Simulation summary

Crystal & Symmetry & Functional & Result \\
\hline
TlTcH₂Br₈ & C2/m & r2SCAN+rVV10 & n-type DOS effective mass 3.1 m_0; effective DOS Nc (T = 300 K) 1.3e+20 cm⁻³; energy offset of the next same-spin conduction band 0.49 eV; effective mass of holes 1.2 m_0; density of states effective mass of holes 4.7 m_0; valence-band effective DOS at 300 K 2.6e+20 cm⁻³ \\
BaSnS₃ & Cmcm & r2SCAN+rVV10 & n-type DOS effective mass 0.20 m_0; effective DOS Nc (T = 300 K) 2.3e+18 cm⁻³; energy separation to the next conduction band 1.65 eV; effective mass of holes 1.0 m_0; density of states effective mass of holes 1.3 m_0; valence-band effective DOS at 300 K 3.7e+19 cm⁻³ \\
C₆H₁₂CaN₄O₉S₂ & P1̄ & r2SCAN+rVV10 & n-type DOS effective mass 6.4 m_0; effective DOS Nc (T = 300 K) 4e+20 cm⁻³; energy separation to the next conduction band 0.12 eV; effective mass of holes 24 m_0; density of states effective mass of holes 9.2 m_0; valence-band effective DOS at 300 K 7e+20 cm⁻³ \\
SrNiUSe₃ & Cmcm & r²SCAN & n-type DOS effective mass 6.6 m_0; effective DOS Nc (T = 300 K) 4.3e+20 cm⁻³; energy offset of the next same-spin conduction band 0.00 eV; energy separation to the opposite-spin conduction band minimum 0.48 eV; effective mass of holes 2.2 m_0; density of states effective mass of holes 2.2 m_0 \\
KYCrCl₆ & C2/c & r2SCAN+U+rVV10 & n-type DOS effective mass 11 m_0; effective DOS Nc (T = 300 K) 9.6e+20 cm⁻³; energy offset of the next same-spin conduction band 0.00 eV; energy separation to the opposite-spin conduction band minimum 1.48 eV; density of states effective mass of holes 12 m_0; valence-band effective DOS at 300 K 1e+21 cm⁻³ \\
Sr₄CaH₁₀ & R3̄m & r²SCAN & n-type DOS effective mass 1.2 m_0; effective DOS Nc (T = 300 K) 3.4e+19 cm⁻³; energy separation to the next conduction band 0.38 eV; effective mass of holes 0.40 m_0; density of states effective mass of holes 0.39 m_0; valence-band effective DOS at 300 K 6.1e+18 cm⁻³ \\
GdBiV₂O₈ & I4̄m2 & r²SCAN & n-type DOS effective mass 1.0 m_0; effective DOS Nc (T = 300 K) 2.5e+19 cm⁻³; energy offset of the next same-spin conduction band 0.56 eV; energy separation to the opposite-spin conduction band minimum 0.08 eV; effective mass of holes 1.6 m_0; density of states effective mass of holes 2.2 m_0 \\
Na2LiAlP2 & Cmce & r²SCAN & n-type DOS effective mass 1.5 m_0; effective DOS Nc (T = 300 K) 4.4e+19 cm⁻³; energy separation to the next conduction band 0.04 eV; effective mass of holes 0.82 m_0; density of states effective mass of holes 2.9 m_0; valence-band effective DOS at 300 K 1.2e+20 cm⁻³ \\
Fr2ZrTe3O12 & R-3m & r²SCAN & n-type DOS effective mass 0.47 m_0; effective DOS Nc (T = 300 K) 8.2e+18 cm⁻³; energy separation to the next conduction band 2.85 eV; effective mass of holes 2.9 m_0; density of states effective mass of holes 8.2 m_0; valence-band effective DOS at 300 K 5.9e+20 cm⁻³ \\
Ba₃Cu₂HgO₆ & P4/mmm & r²SCAN & n-type DOS effective mass 2.0 m_0; effective DOS Nc (T = 300 K) 7.3e+19 cm⁻³; energy offset of the next same-spin conduction band 0.00 eV; effective mass of holes 0.49 m_0; density of states effective mass of holes 2.6 m_0; valence-band effective DOS at 300 K 1.1e+20 cm⁻³ \\
RbUO3Br & P21/m & r²SCAN & n-type DOS effective mass 20 m_0; effective DOS Nc (T = 300 K) 2.2e+21 cm⁻³; energy separation to the next conduction band 0.00 eV; effective mass of holes 5.2 m_0; density of states effective mass of holes 5.5 m_0; valence-band effective DOS at 300 K 3.2e+20 cm⁻³ \\
Ba₄As₂IBr & P2/m & r2SCAN+rVV10 & n-type DOS effective mass 0.89 m_0; effective DOS Nc (T = 300 K) 2.1e+19 cm⁻³; energy separation to the next conduction band 0.01 eV; effective mass of holes 3.5 m_0; density of states effective mass of holes 5.8 m_0; valence-band effective DOS at 300 K 3.5e+20 cm⁻³ \\
RbAg₂Br₂Cl & P2₁/m & r2SCAN+rVV10 & n-type DOS effective mass 0.46 m_0; effective DOS Nc (T = 300 K) 7.9e+18 cm⁻³; energy separation to the next conduction band 2.42 eV; effective mass of holes 4.9 m_0; density of states effective mass of holes 7.2 m_0; valence-band effective DOS at 300 K 4.9e+20 cm⁻³ \\
Ca₃SiO₅ & P6₃mc & r²SCAN & n-type DOS effective mass 0.50 m_0; effective DOS Nc (T = 300 K) 8.9e+18 cm⁻³; energy separation to the next conduction band 1.35 eV; effective mass of holes 1.8 m_0; density of states effective mass of holes 9.1 m_0; valence-band effective DOS at 300 K 6.8e+20 cm⁻³ \\
Na₈TiP₄ & Fd3̄m & r²SCAN & n-type DOS effective mass 12 m_0; effective DOS Nc (T = 300 K) 1e+21 cm⁻³; energy separation to the next conduction band 0.00 eV; effective mass of holes 1.6 m_0; density of states effective mass of holes 3.0 m_0; valence-band effective DOS at 300 K 1.3e+20 cm⁻³ \\
Cs₃SbBr₂F₆ & C2/m & r²SCAN & n-type DOS effective mass 1.1 m_0; effective DOS Nc (T = 300 K) 2.9e+19 cm⁻³; energy separation to the next conduction band 1.76 eV; effective mass of holes 6.0 m_0; density of states effective mass of holes 5.2 m_0; valence-band effective DOS at 300 K 3e+20 cm⁻³ \\